tetragonal Al2 Nb1 Pt3 (P4/mmm)
functional: OFR2
near-Fermi-level density of states (DOS, window half-width ≈ 0.2 eV): 0.505 states/eV per atom